First-principles data

| Formula | Space group | System | Method | Remark | Result |
|---|---|---|---|---|---|
| ordered Hf3.5Ti0.5C3N | No. 8 | neutral C-on-N antisite defect (CN) (site 2 of 2), 32-atom supercell | rMS-RPBEl | - | DOS near E_F (about ±0.4 eV) 0.142 states/eV per atom |
| Ga8 N3 P3 Sb2 | No. 6 | - | HSE06 | - | DOS near E_F (about ±0.4 eV) 0.054 states/eV per atom |
| famatinite Cu3SbS4 | I-42m | Sn substituting for Cu (site 2 of 2), 1 in 12 | HSE06 | - | DOS near E_F (about ±0.4 eV) 0.247 states/eV per atom |
| Au1 Sb3 Se3 | No. 11 | - | rev-vdW-DF2 | - | DOS near E_F (about ±0.4 eV) 0.361 states/eV per atom |
| Ge4 Ni4 Pd3 | No. 44 | Si substituting for Ge (SiGe) (9-fold site), 1 of 12 replaced | r²SCAN | - | DOS near E_F (about ±0.4 eV) 0.398 states/eV per atom |
| In3 Pt2 | No. 164 | - | TM | - | DOS near E_F (about ±0.4 eV) 0.253 states/eV per atom |
| In1 Ni3 | No. 194 | - | PBEsol | - | DOS near E_F (about ±0.4 eV) 1.170 states/eV per atom; spin polarisation near the Fermi level -18.64 %; highest spin magnetic moment among all atomic sites 0.174 Bohr magnetons |
| Ti5VN3 | Cmmm | Fe substituting for V, 1 in 4 | r²SCAN | doubtful: the cells may be in different spin or electronic states, so their differences needn't come from the stated change | DOS near E_F (about ±0.4 eV) 0.485 states/eV per atom; net magnetic moment of the simulation cell (spin only) 4.852 Bohr magnetons |
| Cu2 Ga2 Mg1 Sr1 | No. 12 | Zn substituting for Mg (ZnMg), 1 of 4 replaced | r²SCAN | - | DOS near E_F (about ±0.4 eV) 0.354 states/eV per atom |
| Co2 Fe1 Mn2 Ni7 | No. 99 | Mo substituting for Mn (MoMn) (next to 12 Ni), 1 of 8 replaced | vdW-DF2 | - | DOS near E_F (about ±0.4 eV) 1.069 states/eV per atom; spin polarisation near the Fermi level 8.52 %; net magnetic moment of the simulation cell (spin only) 52.8 Bohr magnetons; highest spin magnetic moment among all atomic sites 3.129 Bohr magnetons |
| Cu1 Rh3 | No. 12 | neutral O in an interstitial position (O_i), 32-atom supercell | HSE06 | - | DOS near E_F (about ±0.4 eV) 0.743 states/eV per atom |
| S6 Se2 Sn3 Ta1 | No. 6 | - | rev-vdW-DF2 | - | DOS near E_F (about ±0.4 eV) 0.184 states/eV per atom |